First-principles data

HSE06 (partly with r2SCAN force constants) + T-matrix and Boltzmann transport run on wurtzite aluminium nitride, substitutional indium on the aluminum site (InAl), direction-averaged, at a neutral defect density of 1e20 cm^-3 (remark: the same calculation in r2SCAN missed its lab check) finished: κ_lat at 300 K with the defects modeled as pure mass disorder = 143 W/(m·K), lattice thermal conductivity κ_L at 300 K including only the force-constant perturbation of the defect = 257 W/(m·K)
HSE06 (partly with r2SCAN force constants) + T-matrix and Boltzmann transport run on diamond-cubic Ge in Fd-3m, interstitial Si, charge +2, no free-carrier scattering, 1e20 defects/cm³ (remark: the same calculation in r2SCAN missed its lab check on dopants that give free carriers; from a small supercell, whose images affect the defect strongly) finished: lattice thermal conductivity at 300 K with defect scattering from force-constant changes only (defect mass neglected) = 48.3 W/(m·K)
r2SCAN + T-matrix and Boltzmann transport run on rutile tin(IV) oxide in P4_2/mnm, substitutional fluorine on the oxygen site (FO), charge state +1, free-carrier scattering neglected, defect concentration 1 × 10²⁰ cm⁻³, directionally averaged (remark: this method missed its lab check on dopants that give free carriers) finished: κ_lat at 300 K with the defects modeled as pure mass disorder = 47.0 W/(m·K)
HSE06 (partly with r2SCAN force constants) + T-matrix and Boltzmann transport run on c-boron nitride, substitutional chlorine on the nitrogen site (ClN), N_defect = 1e20 cm^-3, charge state +2, free-carrier scattering omitted (remark: the same calculation in r2SCAN missed its lab check on dopants that give free carriers; the defect's scattering is probably a little low; from a small supercell, whose images affect the defect strongly) finished: lattice thermal conductivity κ_L at 300 K including only the force-constant perturbation of the defect = 665 W/(m·K)
r2SCAN + T-matrix and Boltzmann transport run on c-boron monophosphide, interstitial hydrogen atom (H_i), N_defect = 1e20 cm^-3, charge state -1, free-carrier scattering omitted (remark: this method missed its lab check on dopants that give free carriers) finished: κ_ph at 300 K for a 20 nm phonon-boundary scattering length = 28.9 W/(m·K), κ_ph at 300 K for a 100 nm phonon-boundary scattering length = 71.0 W/(m·K), κ_ph at 300 K for a 1000 nm phonon-boundary scattering length = 152 W/(m·K)
PBEsol (partly with r2SCAN force constants) + T-matrix and Boltzmann transport run on beta-Ga2O3 in C2/m, Sn on Ga's site, octahedral Ga site, charge +1, no free-carrier scattering, 1e20 defects/cm³, axes b < c < a (remark: the same calculation in r2SCAN missed its lab check on dopants that give free carriers; the defect's scattering is probably a little low) finished: lattice thermal conductivity along the a axis at 300 K = 12.0 W/(m·K), lattice thermal conductivity along the b axis at 300 K = 20.0 W/(m·K), κ_lat normal to the ab plane at 300 K = 15.8 W/(m·K)
PBEsol (partly with r2SCAN force constants) + T-matrix and Boltzmann transport run on zinc-blende gallium monoarsenide, substitutional cadmium on the gallium site (CdGa), charge state -1, free-carrier scattering neglected (remark: the same calculation in r2SCAN missed its lab check on dopants that give free carriers; the defect's scattering is probably a little low) finished: κ_ph (T = 300 K, n_def = 1 × 10¹⁷ cm⁻³) = 35.9 W/(m·K), lattice thermal conductivity at 300 K for a defect concentration of 1 × 10¹⁸ cm⁻³ = 35.4 W/(m·K), 300 K lattice thermal conductivity at a defect density of 1E19 cm-3 = 32.4 W/(m·K), lattice thermal conductivity at 300 K for a defect concentration of 1 × 10²⁰ cm⁻³ = 23.6 W/(m·K), k_L (300 K, defect conc. 1e21 cm⁻³) = 12.8 W/(m·K)
r2SCAN + T-matrix and Boltzmann transport run on zinc-blende indium monophosphide, substitutional beryllium on the indium site (BeIn), N_defect = 1e20 cm^-3, charge state -1, free-carrier scattering omitted (remark: this method missed its lab check on dopants that give free carriers; the defect's scattering is probably a little low) finished: κ_ph at 300 K for a 20 nm phonon-boundary scattering length = 3.72 W/(m·K), κ_ph at 300 K for a 100 nm phonon-boundary scattering length = 8.34 W/(m·K), κ_ph at 300 K for a 1000 nm phonon-boundary scattering length = 17.9 W/(m·K)
HSE06 (partly with r2SCAN force constants) + T-matrix and Boltzmann transport run on 4H-carborundum in P6_3mc, substitutional rhodium on the carbon site (RhC), 4H phase, carbon k position, q = +1, 1×10²⁶ defects/m³, no scattering by free electrons or holes (remark: the same calculation in r2SCAN missed its lab check on dopants that give free carriers; the defect's scattering is probably a little low; from a small supercell, whose images affect the defect strongly) finished: 300 K lattice thermal conductivity k_⊥c = 150 W/(m·K), κ_L ∥ c at 300 K = 132 W/(m·K)
r2SCAN + T-matrix and Boltzmann transport run on zinc-blende indium monoarsenide in F-43m, substitutional tantalum on the indium site (TaIn), N_defect = 1e20 cm^-3, charge state +2, free-carrier scattering omitted (remark: this method missed its lab check on dopants that give free carriers; the defect's scattering is probably a little low; the change in the bonds probably reaches beyond the atoms calculated; the host's gap nearly or wholly closes in this functional) finished: lattice thermal conductivity κ_L at 300 K including only the force-constant perturbation of the defect = 14.4 W/(m·K)
r2SCAN + T-matrix and Boltzmann transport run on bixbyite diindium trioxide in Ia-3, substitutional zinc on the indium site (ZnIn), In position of site symmetry C2, defect charge -1, defect density 1E20/cm³, electron-phonon scattering not included (remark: this method missed its lab check on dopants that give free carriers; the defect's scattering is probably a little low) finished: κ_ph at 300 K for a 20 nm phonon-boundary scattering length = 3.68 W/(m·K), κ_ph at 300 K for a 100 nm phonon-boundary scattering length = 6.14 W/(m·K), κ_ph at 300 K for a 1000 nm phonon-boundary scattering length = 10.3 W/(m·K)
HSE06 (partly with r2SCAN force constants) + T-matrix and Boltzmann transport run on alpha-aluminum(III) oxide in R-3c, substitutional bromine on the oxygen site (BrO), charge state +1, free-carrier scattering neglected, defect concentration 1 × 10²⁰ cm⁻³, directionally averaged (remark: the same calculation in r2SCAN missed its lab check on dopants that give free carriers; the defect's scattering is probably a little low) finished: κ_ph at 300 K for a 20 nm phonon-boundary scattering length = 10.4 W/(m·K), κ_ph at 300 K for a 100 nm phonon-boundary scattering length = 15.8 W/(m·K), κ_ph at 300 K for a 1000 nm phonon-boundary scattering length = 22.7 W/(m·K)
HSE06 (partly with r2SCAN force constants) + T-matrix and Boltzmann transport run on MgO in Fm-3m, As on Mg's site, charge +3, no free-carrier scattering, 1e20 defects/cm³ (remark: the same calculation in r2SCAN missed its lab check on dopants that give free carriers; the defect's scattering is probably a little low) finished: κ_ph at 300 K for a 20 nm phonon-boundary scattering length = 15.8 W/(m·K), κ_ph at 300 K for a 100 nm phonon-boundary scattering length = 24.0 W/(m·K), κ_ph at 300 K for a 1000 nm phonon-boundary scattering length = 32.2 W/(m·K)
PBEsol (partly with r2SCAN force constants) + T-matrix and Boltzmann transport run on beta-Si3N4 in P63/m, O on N's site, 2c (on the threefold axis) N site, charge -1, no free-carrier scattering, averaged over directions (remark: the same calculation in r2SCAN missed its lab check on dopants that give free carriers; the defect's scattering is probably a little low; this method makes the pure crystal's conductivity far too high) finished: κ_ph (T = 300 K, n_def = 1 × 10¹⁷ cm⁻³) = 163 W/(m·K), lattice thermal conductivity at 300 K for a defect concentration of 1 × 10¹⁸ cm⁻³ = 161 W/(m·K), 300 K lattice thermal conductivity at a defect density of 1E19 cm-3 = 146 W/(m·K), lattice thermal conductivity at 300 K for a defect concentration of 1 × 10²⁰ cm⁻³ = 92.0 W/(m·K), k_L (300 K, defect conc. 1e21 cm⁻³) = 38.4 W/(m·K)
HSE06 (partly with r2SCAN force constants) + T-matrix and Boltzmann transport run on wurtzite ZnO in P63mc, Bi on Zn's site, charge +1, no free-carrier scattering, 1e20 defects/cm³ (remark: the same calculation in r2SCAN missed its lab check on dopants that give free carriers; the defect's scattering is probably a little low) finished: 300 K lattice thermal conductivity k_⊥c = 24.0 W/(m·K), κ_L ∥ c at 300 K = 25.9 W/(m·K)
r2SCAN + T-matrix and Boltzmann transport run on ZnInGaO4 (IGZO) in R3m, substitutional fluorine on the oxygen site (FO), ordered cell, site: O (nearest neighbors 1 Ga, 3 Zn), charge state: +1, defect conc.: 1e20 cm^-3, carrier scattering excluded, directional avg. (remark: this method missed its lab check on dopants that give free carriers; the defect's scattering is probably a little low; the real, disordered material conducts heat much less well) finished: κ_ph at 300 K for a 20 nm phonon-boundary scattering length = 5.23 W/(m·K), κ_ph at 300 K for a 100 nm phonon-boundary scattering length = 8.94 W/(m·K), κ_ph at 300 K for a 1000 nm phonon-boundary scattering length = 14.9 W/(m·K)
r2SCAN + T-matrix and Boltzmann transport run on zinc-blende AlAs in F-43m, C on Al's site, charge -1, no free-carrier scattering, 1e20 defects/cm³ (remark: this method missed its lab check on dopants that give free carriers; the defect's scattering is probably a little low) finished: κ_ph at 300 K for a 20 nm phonon-boundary scattering length = 7.47 W/(m·K), κ_ph at 300 K for a 100 nm phonon-boundary scattering length = 16.2 W/(m·K), κ_ph at 300 K for a 1000 nm phonon-boundary scattering length = 28.2 W/(m·K)
HSE06 (partly with r2SCAN force constants) + T-matrix and Boltzmann transport run on wurtzite GaN in P63mc, Si on Ga's site, charge +1, no free-carrier scattering, 1e20 defects/cm³, averaged over directions (remark: the same calculation in r2SCAN missed its lab check on dopants that give free carriers; the defect's scattering is probably a little low) finished: κ_ph at 300 K for a 20 nm phonon-boundary scattering length = 17.9 W/(m·K), κ_ph at 300 K for a 100 nm phonon-boundary scattering length = 42.5 W/(m·K), κ_ph at 300 K for a 1000 nm phonon-boundary scattering length = 90.9 W/(m·K)
HSE06 (partly with r2SCAN force constants) + T-matrix and Boltzmann transport run on cubic aluminum monophosphide, substitutional silicon on the aluminum site (SiAl), charge state +1, free-carrier scattering neglected (remark: the same calculation in r2SCAN missed its lab check on dopants that give free carriers; the defect's scattering is probably a little low) finished: κ_ph (T = 300 K, n_def = 1 × 10¹⁷ cm⁻³) = 105 W/(m·K), lattice thermal conductivity at 300 K for a defect concentration of 1 × 10¹⁸ cm⁻³ = 105 W/(m·K), 300 K lattice thermal conductivity at a defect density of 1E19 cm-3 = 103 W/(m·K), lattice thermal conductivity at 300 K for a defect concentration of 1 × 10²⁰ cm⁻³ = 88.6 W/(m·K), k_L (300 K, defect conc. 1e21 cm⁻³) = 53.8 W/(m·K)
r2SCAN + T-matrix and Boltzmann transport run on 3C-gallium monophosphide, substitutional molybdenum on the gallium site (MoGa), N_defect = 1e20 cm^-3, charge state -1, free-carrier scattering omitted (remark: this method missed its lab check on dopants that give free carriers; the defect's scattering is probably a little low) finished: lattice thermal conductivity κ_L at 300 K including only the force-constant perturbation of the defect = 82.2 W/(m·K)
PBEsol (partly with r2SCAN force constants) + T-matrix and Boltzmann transport run on cubic BAs in F-43m, interstitial Li, charge +1, no free-carrier scattering, 1e20 defects/cm³ (remark: the same calculation in r2SCAN missed its lab check on dopants that give free carriers) finished: lattice thermal conductivity at 300 K with defect scattering from force-constant changes only (defect mass neglected) = 312 W/(m·K)
PBEsol (partly with r2SCAN force constants) + T-matrix and Boltzmann transport run on diamond cubic elemental silicon, substitutional bromine dopant (BrSi), N_defect = 1e20 cm^-3, charge state +1, free-carrier scattering omitted (remark: the same calculation in r2SCAN missed its lab check on dopants that give free carriers; rough, as its electronic state depends on the k-points) finished: κ_lat at 300 K with the defects modeled as pure mass disorder = 82.3 W/(m·K), lattice thermal conductivity κ_L at 300 K including only the force-constant perturbation of the defect = 60.9 W/(m·K)
HSE06 (partly with r2SCAN force constants) + Boltzmann transport (3- and 4-phonon scattering) run on rutile germanium(IV) oxide, mean over all directions (remark: not checked against measurements) finished: isotopically pure lattice thermal conductivity at 300 K = 55.6 W/(m·K)
r2SCAN + T-matrix and Boltzmann transport run on diamond (carbon), substitutional gold dopant (AuC), charge state 0, 3 unpaired spins (remark: this method missed its lab check; leaves out scattering by the defect's spin or reorientation; rough, as it's largely extrapolated to long waves) finished: k_L (300 K, defect conc. 1e21 cm⁻³) = 85.3 W/(m·K)